At the DFT-PBE level, Ca2NaO10Ta3 (P4/mmm) shows a cell volume per atom of 14.5 A^3/atom.
According to DFT-HSE06, HfNiSi (F-43m) has a calculated band gap Eg of 0.89 eV.
According to PET-OMAD-S (machine-learned potential), Pt3Pd4NiSi8 (Pm) (at 3 GPa) has a cell volume per atom of 14.1 A^3/atom.
At the BLYP+D3(BJ) level, Ga4SSe3 (R3m) shows a C13 of 19.24 GPa, a C33 of 66.80 GPa and a C44 of 18.44 GPa.